Computed values

1. SnGa2HgAs4 [I-4, #82], (100) slab: r²SCAN+rVV10 surface energy γ 0.74 J/m²
2. Ge2MoO7 [C2], (010) surface: r2SCAN (remark: may be polar) surface energy γ 0.60 J/m²
3. Cr3NaSe5 [Cmcm, #63], (001) slab: r2SCAN surface energy γ 0.47 J/m²
4. TaHf2C2N [P63mc, #186], (0001) slab: r2SCAN surface energy γ 2.83 J/m²
5. Na2BeO2 [C2/m], (010) surface: r2SCAN surface energy γ 0.53 J/m²
6. Bi4In3ZnNa [P-43m, #215], (210) slab: r²SCAN+rVV10 surface energy γ 0.53 J/m²
7. MoNbCa2O6 [P21/c, #14], (001) slab: r2SCAN (remark: may be polar) surface energy γ 1.39 J/m²
8. CoNi3O4 [R-3m, #166], (01-18) slab: r2SCAN surface energy γ 1.09 J/m²